| Crystal | Space group | Case | Method | Remark | Result |
|---|---|---|---|---|---|
| Cd2HgS2Te | Imm2 | (010)-plane biaxial strain: -1.5% | r²SCAN | - | atomic volume 28.1 Å³/atom |
| C2FNO | P-1 | - | r2SCAN+D3(BJ) | - | calculated energy band gap 4.51 eV |
| HfPdNi2Ge2 | P4mm | (001)-plane biaxial strain: +3% | r²SCAN | - | ρ(300 K) 69.0 uOhm cm |
| ZrNb2MoS8 | P3m1 | - | r2SCAN+D3(BJ) | without LO-TO splitting | maximum zone-center phonon frequency (no LO-TO splitting) 433 1/cm |
| Rb2HfF4Cl2 | C2/m | - | GGA-PBEsol | doubtful: two programs disagree under PBEsol | electron effective mass m* 3.01 m_e |
| NbRuSb half-Heusler | - | - | GGA-PBEsol | - | calculated energy band gap 0.32 eV |
| H4GeNCl3 | R3 | - | MACE-MPA-0+D3(BJ) (machine-learned potential) | - | lowest ω_opt(Γ) (< 0 if imaginary) 49.44 1/cm |
| AuIn2Sn2Sb | R-3m | - | GGA-PBEsol | - | atomic volume 25.0 Å³/atom |
| Ta2NbGe2 | P4/mbm | - | GGA-PBEsol | - | B_0 200 GPa |
| ordered Mg0.5Zn0.5Sr | Fm-3m | - | HSE | - | electronic density of states near the Fermi level (within about 0.2 eV) 0.684 states/eV per atom; average electron speed at the Fermi level 6.007 10⁵ m/s; polycrystalline shear modulus in the Voigt-Reuss-Hill approximation 13.65 GPa; Young's modulus (Voigt–Reuss–Hill average) 33.57 GPa; C11 33.34 GPa; C12 14.41 GPa |
| CdHg2Zn3Te6 | Pmm2 | - | GGA-PBEsol | - | hole effective mass (harmonic mean over directions) 0.073 m_e; polycrystalline shear modulus in the Voigt-Reuss-Hill approximation 18.04 GPa; Young's modulus (Voigt–Reuss–Hill average) 47.85 GPa; Poisson's ratio (Hill) 0.326; longitudinal wave speed c_L in a polycrystal 3.257 km s⁻¹ |
| VSb2 | I4/mcm | - | MS-B86bl | - | calculated energy band gap 0.00 eV |
| SrCaCdS3 | C2/c | - | GGA-PBEsol | without LO-TO splitting | maximum zone-center phonon frequency (no LO-TO splitting) 283 1/cm |
| MgHgZnS3 | Imm2 | - | PET-OMAD-S (machine-learned potential) | - | polycrystalline shear modulus in the Voigt-Reuss-Hill approximation 19.75 GPa; Young's modulus (Voigt–Reuss–Hill average) 53.64 GPa; Poisson's ratio (Hill) 0.358; longitudinal wave speed c_L in a polycrystal 4.306 km s⁻¹; transverse sound velocity v_t of the polycrystalline aggregate 2.025 km s⁻¹; Debye characteristic temperature from elastic data 241.4 K |
| YTaGa | P4/nmm | - | DFT-LDA | - | atomic volume 20.5 Å³/atom |
| L12 NbRu3 | Pm-3m | -1% uniaxial strain along [001] | PET-OMAD-S (machine-learned potential) | - | lowest ω_opt(Γ) (< 0 if imaginary) 148.1 1/cm |
| ordered Zn2PtIn0.5Al0.5 | P-6m2 | - | GGA-PBEsol | - | calculated energy band gap 0.00 eV |
| Ta3Ga | Pm-3n | - | SevenNet-0 (machine-learned potential) | - | B_0 192 GPa |
| Ba2GaNbO6 | Fm-3m | - | RPA@r2SCAN | - | formation energy from the elements -2.95 eV atom⁻¹ |
| PbCd2Se3 | Imm2 | - | DFT-LDA | doubtful | hole effective mass (harmonic mean over directions) 0.890 m_e |
| Y3O | R-3c | - | GGA-PBEsol | - | atomic volume 22.4 Å³/atom |
| ordered Cd0.2Hg0.8Te | R3m | - | GGA-PBEsol | - | lowest ω_opt(Γ) (< 0 if imaginary) 16.45 1/cm; mean phonon thermal conductivity κ_ph at a temperature of 300 K 1.703 W/mK; κ_L (⊥ c, 300 K) 1.850 W/mK; direction-averaged lattice contribution to the thermal conductivity at 300 K with every element isotopically pure 1.712 W/mK |
| NaCdIrH6 | F-43m | - | GGA-PBEsol | - | low-frequency dielectric constant 20.4 |
| SnHgS2 | P3m1 | - | r2SCAN+SOC | doubtful: it relaxed to a cell whose proportions differ from the given one's by over 8% | hole effective mass (harmonic mean over directions) 0.563 m_e |